At the r²SCAN level, AcInO3 in #185 shows a ρ of 7.71 g/cc, a ΔE vs. competing phases of 75 meV per atom and a cohesion energy of 5.60 eV per atom.
According to r2SCAN+rVV10, Sr5As2Te2 in Cmcm has a ρ of 4.27 g/cc, a ΔE vs. competing phases of 67 meV per atom and a cohesion energy of 3.92 eV per atom.
According to r2SCAN+rVV10, PdS2 in C2/c has a ρ of 5.27 g/cc, a ΔE vs. competing phases of 23 meV per atom and a cohesion energy of 3.85 eV per atom. Experimentally, PdS2 (Pbca) has a density of 4.91 g/cm³.
According to r²SCAN, K4Sc14S21 in #12 has a ρ of 2.73 g/cc, a ΔE vs. competing phases of 26 meV per atom, a cohesion energy of 5.24 eV per atom and an electronic density of states at the Fermi level N(E_F) of 0.28 per eV per atom.
According to r2SCAN+rVV10, RbW3O7F5 in #12 has a ρ of 6.01 g/cc, a ΔE vs. competing phases of 42 meV per atom and a cohesion energy of 5.76 eV per atom.
According to r²SCAN, TcAlGe in #63 has a ρ of 7.70 g/cc, a ΔE vs. competing phases of 41 meV per atom and a cohesion energy of 4.99 eV per atom.
According to r2SCAN+rVV10, TlYTeSe in P21/m has a ρ of 6.63 g/cc, a ΔE vs. competing phases of -3 meV per atom and a cohesion energy of 4.39 eV per atom.
According to r²SCAN, Ba4Ti3O10 in #42 has a ρ of 5.95 g/cc, a ΔE vs. competing phases of 4 meV per atom and a cohesion energy of 6.32 eV per atom.